DFT results

We ran DFT (r2SCAN) on Sc₈IrIn₂ (Immm, #71) and found that its mean atoms-in-molecules (AIM) basin volume for Sc is 15.0 Å³, its mean atoms-in-molecules (AIM) basin volume for Ir is 42.7 Å³ and its mean atoms-in-molecules (AIM) basin volume for In is 42.6 Å³.

We ran r²SCAN+rVV10 on Cs3Sn2Br5Cl2 (I4/mmm) and found that its mean atoms-in-molecules (AIM) basin volume for Cs is 41.9 Å³, its mean atoms-in-molecules (AIM) basin volume for Sn is 21.6 Å³, its mean atoms-in-molecules (AIM) basin volume for Br is 40.2 Å³ and its mean atoms-in-molecules (AIM) basin volume for Cl is 40.4 Å³.

When LaRhAs (P6₃/mmc, #194) is calculated with DFT (r2SCAN), the mean atoms-in-molecules (AIM) basin volume for La is 21.4 Å³, the mean atoms-in-molecules (AIM) basin volume for Rh is 22.1 Å³ and the mean atoms-in-molecules (AIM) basin volume for As is 22.6 Å³.

When Ca₄CdF₁₀ (R-3m, #166) is calculated with DFT (r2SCAN), the mean atoms-in-molecules (AIM) basin volume for Ca is 11.3 Å³, the mean atoms-in-molecules (AIM) basin volume for Cd is 13.8 Å³ and the mean atoms-in-molecules (AIM) basin volume for F is 14.1 Å³.

When Sc3MgN (Pm-3m) is calculated with DFT (r2SCAN), the mean atoms-in-molecules (AIM) basin volume for Sc is 16.6 Å³, the mean atoms-in-molecules (AIM) basin volume for Mg is 26.0 Å³ and the mean atoms-in-molecules (AIM) basin volume for N is 15.9 Å³.

When CaFe₂Ti₂(PO₄)₆ (R3, #146) is calculated with r²SCAN+U, the mean atoms-in-molecules (AIM) basin volume for Ca is 13.0 Å³, the mean atoms-in-molecules (AIM) basin volume for Fe is 7.0 Å³, the mean atoms-in-molecules (AIM) basin volume for Ti is 6.7 Å³, the mean atoms-in-molecules (AIM) basin volume for P is 2.8 Å³ and the mean atoms-in-molecules (AIM) basin volume for O is 15.4 Å³.

We ran r²SCAN+U on Ba₂CuZnCr₂F₁₄ (C2/c, #15) and found that its mean atoms-in-molecules (AIM) basin volume for Ba is 22.8 Å³, its mean atoms-in-molecules (AIM) basin volume for Cu is 8.9 Å³, its mean atoms-in-molecules (AIM) basin volume for Zn is 9.2 Å³, its mean atoms-in-molecules (AIM) basin volume for Cr is 7.4 Å³ and its mean atoms-in-molecules (AIM) basin volume for F is 12.9 Å³.

We ran DFT (r2SCAN) on La₂RhIrAs₂O₂ (P-4m2, #115) and found that its mean atoms-in-molecules (AIM) basin volume for La is 19.3 Å³, its mean atoms-in-molecules (AIM) basin volume for Rh is 17.8 Å³, its mean atoms-in-molecules (AIM) basin volume for Ir is 20.8 Å³, its mean atoms-in-molecules (AIM) basin volume for As is 20.8 Å³ and its mean atoms-in-molecules (AIM) basin volume for O is 13.3 Å³.

When ScMnCu₄Ga₂ (P4/mmm, #123) is calculated with DFT (r2SCAN), the mean atoms-in-molecules (AIM) basin volume for Sc is 10.3 Å³, the mean atoms-in-molecules (AIM) basin volume for Mn is 11.6 Å³, the mean atoms-in-molecules (AIM) basin volume for Cu is 14.3 Å³ and the mean atoms-in-molecules (AIM) basin volume for Ga is 15.4 Å³.

We ran DFT (r2SCAN) on Hg3Tl (Pm-3m) and found that its mean atoms-in-molecules (AIM) basin volume for Hg is 27.6 Å³ and its mean atoms-in-molecules (AIM) basin volume for Tl is 26.5 Å³.

We ran DFT (r2SCAN) on LiCrZrS4 (Imma) and found that its mean atoms-in-molecules (AIM) basin volume for Li is 3.6 Å³, its mean atoms-in-molecules (AIM) basin volume for Cr is 9.9 Å³, its mean atoms-in-molecules (AIM) basin volume for Zr is 12.3 Å³ and its mean atoms-in-molecules (AIM) basin volume for S is 28.2 Å³.

When LaSiP (Cmcm) is calculated with DFT (r2SCAN), the mean atoms-in-molecules (AIM) basin volume for La is 22.0 Å³, the mean atoms-in-molecules (AIM) basin volume for Si is 18.6 Å³ and the mean atoms-in-molecules (AIM) basin volume for P is 29.1 Å³.

We ran DFT (r2SCAN) on La₂Mg₃Ni₂Al (Cm, #8) and found that its mean atoms-in-molecules (AIM) basin volume for La is 25.8 Å³, its mean atoms-in-molecules (AIM) basin volume for Mg is 10.2 Å³, its mean atoms-in-molecules (AIM) basin volume for Ni is 32.3 Å³ and its mean atoms-in-molecules (AIM) basin volume for Al is 21.8 Å³.

When MgFe₃B₄ (Cmcm, #63) is calculated with DFT (r2SCAN), the mean atoms-in-molecules (AIM) basin volume for Mg is 4.9 Å³, the mean atoms-in-molecules (AIM) basin volume for Fe is 10.5 Å³ and the mean atoms-in-molecules (AIM) basin volume for B is 8.4 Å³.

We ran DFT (r2SCAN) on ScAg₈Zn₄ (I4/mmm, #139) and found that its mean atoms-in-molecules (AIM) basin volume for Sc is 13.4 Å³, its mean atoms-in-molecules (AIM) basin volume for Ag is 18.9 Å³ and its mean atoms-in-molecules (AIM) basin volume for Zn is 13.5 Å³.

We ran DFT (r2SCAN) on Mg₃TiIr₂ (Fd-3m, #227) and found that its mean atoms-in-molecules (AIM) basin volume for Mg is 7.2 Å³, its mean atoms-in-molecules (AIM) basin volume for Ti is 9.5 Å³ and its mean atoms-in-molecules (AIM) basin volume for Ir is 37.0 Å³.

We ran DFT (r2SCAN) on SrAg₈In₄ (I4/mmm, #139) and found that its mean atoms-in-molecules (AIM) basin volume for Sr is 19.8 Å³, its mean atoms-in-molecules (AIM) basin volume for Ag is 21.3 Å³ and its mean atoms-in-molecules (AIM) basin volume for In is 20.4 Å³.

We ran r²SCAN+rVV10 on BaHgUBr₆ (P-31c, #163) and found that its mean atoms-in-molecules (AIM) basin volume for Ba is 29.7 Å³, its mean atoms-in-molecules (AIM) basin volume for Hg is 43.3 Å³, its mean atoms-in-molecules (AIM) basin volume for U is 20.3 Å³ and its mean atoms-in-molecules (AIM) basin volume for Br is 42.6 Å³.

When Pd₇AgSb₂ (I4/mmm, #139) is calculated with DFT (r2SCAN), the mean atoms-in-molecules (AIM) basin volume for Pd is 17.8 Å³, the mean atoms-in-molecules (AIM) basin volume for Ag is 15.5 Å³ and the mean atoms-in-molecules (AIM) basin volume for Sb is 18.6 Å³.

When La₂Cu₃Au₂ (C2/m, #12) is calculated with DFT (r2SCAN), the mean atoms-in-molecules (AIM) basin volume for La is 22.5 Å³, the mean atoms-in-molecules (AIM) basin volume for Cu is 16.8 Å³ and the mean atoms-in-molecules (AIM) basin volume for Au is 26.8 Å³.

When La₃CoAl₃Sn₂ (P-62m, #189) is calculated with DFT (r2SCAN), the mean atoms-in-molecules (AIM) basin volume for La is 23.7 Å³, the mean atoms-in-molecules (AIM) basin volume for Co is 21.7 Å³, the mean atoms-in-molecules (AIM) basin volume for Al is 19.7 Å³ and the mean atoms-in-molecules (AIM) basin volume for Sn is 34.8 Å³.

When YScAuIn (F-43m) is calculated with DFT (r2SCAN), the mean atoms-in-molecules (AIM) basin volume for Y is 16.0 Å³, the mean atoms-in-molecules (AIM) basin volume for Sc is 12.9 Å³, the mean atoms-in-molecules (AIM) basin volume for Au is 31.9 Å³ and the mean atoms-in-molecules (AIM) basin volume for In is 31.2 Å³.

We ran r²SCAN+U on K₂WCl₂F₄ (C2/m, #12) and found that its mean atoms-in-molecules (AIM) basin volume for K is 20.2 Å³, its mean atoms-in-molecules (AIM) basin volume for W is 11.8 Å³, its mean atoms-in-molecules (AIM) basin volume for Cl is 31.2 Å³ and its mean atoms-in-molecules (AIM) basin volume for F is 16.0 Å³.

When Cs₆HfS₄ (P6₃mc, #186) is calculated with r²SCAN+rVV10, the mean atoms-in-molecules (AIM) basin volume for Cs is 44.0 Å³, the mean atoms-in-molecules (AIM) basin volume for Hf is 15.1 Å³ and the mean atoms-in-molecules (AIM) basin volume for S is 38.4 Å³.

When VCoPt₂ (P4/mmm, #123) is calculated with DFT (r2SCAN), the mean atoms-in-molecules (AIM) basin volume for V is 9.2 Å³, the mean atoms-in-molecules (AIM) basin volume for Co is 10.8 Å³ and the mean atoms-in-molecules (AIM) basin volume for Pt is 17.5 Å³.

When (S₈)₃(AsI₃) (R3m, #160) is calculated with r²SCAN+rVV10, the mean atoms-in-molecules (AIM) basin volume for As is 23.2 Å³, the mean atoms-in-molecules (AIM) basin volume for S is 25.1 Å³ and the mean atoms-in-molecules (AIM) basin volume for I is 44.4 Å³.

We ran DFT (r2SCAN) on BaCaSn₃ (Cmcm, #63) and found that its mean atoms-in-molecules (AIM) basin volume for Ba is 30.3 Å³, its mean atoms-in-molecules (AIM) basin volume for Ca is 16.5 Å³ and its mean atoms-in-molecules (AIM) basin volume for Sn is 41.4 Å³.

We ran r²SCAN+U on LiVO(CO₃) (P2₁/c, #14) and found that its mean atoms-in-molecules (AIM) basin volume for Li is 3.1 Å³, its mean atoms-in-molecules (AIM) basin volume for V is 8.2 Å³, its mean atoms-in-molecules (AIM) basin volume for C is 3.0 Å³ and its mean atoms-in-molecules (AIM) basin volume for O is 13.1 Å³.

We ran DFT (r2SCAN) on ScTaSbO₆ (P4₂nm, #102) and found that its mean atoms-in-molecules (AIM) basin volume for Sc is 8.4 Å³, its mean atoms-in-molecules (AIM) basin volume for Ta is 9.4 Å³, its mean atoms-in-molecules (AIM) basin volume for Sb is 11.3 Å³ and its mean atoms-in-molecules (AIM) basin volume for O is 13.4 Å³.

When Rb₂Mg₂InBr₇ (I4/mmm, #139) is calculated with r²SCAN+rVV10, the mean atoms-in-molecules (AIM) basin volume for Rb is 29.2 Å³, the mean atoms-in-molecules (AIM) basin volume for Mg is 5.8 Å³, the mean atoms-in-molecules (AIM) basin volume for In is 31.7 Å³ and the mean atoms-in-molecules (AIM) basin volume for Br is 38.3 Å³.

We ran r²SCAN+U on Cs₄Np₃O₁₀ (I4/mmm, #139) and found that its mean atoms-in-molecules (AIM) basin volume for Cs is 31.3 Å³, its mean atoms-in-molecules (AIM) basin volume for Np is 15.1 Å³ and its mean atoms-in-molecules (AIM) basin volume for O is 14.5 Å³.

We ran DFT (r2SCAN) on MgAgGa2 (I4/mmm) and found that its mean atoms-in-molecules (AIM) basin volume for Mg is 6.2 Å³, its mean atoms-in-molecules (AIM) basin volume for Ag is 21.4 Å³ and its mean atoms-in-molecules (AIM) basin volume for Ga is 21.5 Å³.